[BLYP+U] sodium gadolinium selenide NaGdSe₂ (R3̄m, No. 166), -2.4% (0001) biaxial strain: theoretical VBM–CBM gap = 1.4 eV
[SOGGA] LuRuIrGa₂ intermetallic (I4̄m2, No. 119): theoretical VBM–CBM gap = 0.0 eV
[N12-SX] ZnZr₂Ti intermetallic (P4/mmm, No. 123): theoretical VBM–CBM gap = 0.0 eV
[DFT (LDA)] MnCo₄Ga₃ intermetallic (R3̄m, No. 166), -3.6% (0001) biaxial strain: theoretical VBM–CBM gap = 0.0 eV
[hybrid DFT (HSE06)] calcium ruthenium rhodium arsenide CaRuRhAs₂ (I4̄m2, No. 119): theoretical VBM–CBM gap = 0.0 eV
[DFT (LDA)] Rb2PdOSe (Imm2): theoretical VBM–CBM gap = 0.9 eV
[r2SCANh] Au2InAlS2Se2 (C2): theoretical VBM–CBM gap = 2.4 eV
[GW (G₀W₀@r2SCAN)] rubidium lead thallium bromide RbPbTlBr₆ (P312, No. 149): theoretical VBM–CBM gap = 3.4 eV
[hybrid DFT (HSE06)] HfZr3Ir4As4 (P-43m): theoretical VBM–CBM gap = 0.9 eV
[GFN1-xTB (tight binding)] AlB4P3As2 (R3m), at 6 GPa: theoretical VBM–CBM gap = 0.3 eV
[hybrid DFT (HSE06)] ordered Sn₀.₂₅Si₀.₇₅ (Pmmn, No. 59): theoretical VBM–CBM gap = 0.8 eV
[hybrid DFT (HSE06)] Nb₂Mo₃ intermetallic (R3̄m, No. 166), external pressure of 4 GPa: theoretical VBM–CBM gap = 0.0 eV